At the HSE06 level, MoMnFeAl (space group P4mm) (biaxial ε∥ = +2.4%, (100) plane) shows a lowest zone-center optical phonon frequency (negative if imaginary) of 166.0 cm^-1.